When TiO2 (brookite, Pbca) is measured, the mean surface energy is 1 J/m² (calorimetry). a (021)-oriented brookite TiO2 surface (Pbca, No. 61) was studied in r2SCAN meta-GGA, where its surface energy σ equals 0.87 J/m^2. BaCo2Si2 (I4/mmm, No. 139) was studied in r2SCAN meta-GGA, where its min. mode Gruneisen parameter at Γ (wavenumbers over 50 cm⁻¹) equals 0.54, its mode Grüneisen parameter γi for the highest zone-centre optical mode equals 0.92, its pressure coefficient of the highest zone-center phonon frequency equals 5.01 cm⁻¹ per GPa, its highest Γ-point phonon frequency without LO–TO splitting equals 401 cm-1, its pressure coefficient of the highest-frequency Raman mode equals 5.01 cm⁻¹ per GPa and its bulk modulus under hydrostatic pressure equals 74 GPa. Within r2SCAN meta-GGA, chalcopyrite CuAlSe2 (temperature: 300) is found to have a r2SCAN Boltzmann-transport lattice thermal conductivity κl along the best-conducting direction at room temperature of 6.12 W/mK, an isotopically pure average lattice thermal conductivity at room temperature (r2SCAN, BTE) of 5.78 W/mK, a four-phonon scattering fraction for heat-carrying modes at room temperature from the Boltzmann transport equation with r2SCAN of 14.4 %, a κ-weighted median phonon MFP (r2SCAN, BTE, 300 K) of 151.2 nm, a r2SCAN phonon thermal conductivity in the a direction at room temperature from Boltzmann transport theory of 5.54 W/mK and a κ_lat,b (300 K, BTE, r2SCAN) of 5.54 W/mK. Within r²SCAN's bands fitted to HSE06's (with spin-orbit coupling), HfGeTe4 (Cmc2_1, No. 36) is found to have a bandgap of the input band structure (HSE06 with SOC) of 0.46 eV.